a Si dangling bond (backed by three Si) near the interface of HfSiO4 on Si(001), 0.5 Å into the Si from interface 2, the lower (001) face of Si against HfSiO4, total charge 0, reaction: Si-H + H2O → Si-OH + H2 by HSE06 + transition-state theory with a kT/h prefactor (remark: one path at one site in one model; an end point may not be fully relaxed; not checked against measurements) => log10 of the zero-point-corrected forward rate per second (at 125 °C) -1.2, log10 of the zero-point-corrected forward rate per second (at 400 °C) 4.8, log10 of the zero-point-corrected reverse rate per second (at 125 °C) -8.4, log10 of the zero-point-corrected reverse rate per second (at 400 °C) 0.5